Q: What does ωB97M(2) with measured sublimation enthalpies give for the reaction Ru(tmm)(CO)3(g) + 11/3 O3(g) → Ru(s) + 4 CO2(g) + 3 CO(g) + 3 H2O(g) (tmm: trimethylenemethane) (remark: the same calculation in ωB97M-V missed its lab check)?
A: The change in enthalpy on reaction, ΔH, at 298 K is -29.18 eV.

Task: estimate the ωB97M-V with measured sublimation enthalpies result for the reaction 3 MoO2Br2(g) → Mo(s) + 2 MoOBr3(g) + 2 O2(g) (remark: this method missed its lab check).
Answer: change in enthalpy on reaction, ΔH, at 298 K 7.96 eV